[optB88-vdW] zirconium ditelluride (#164): V/N = 31 Å3/atom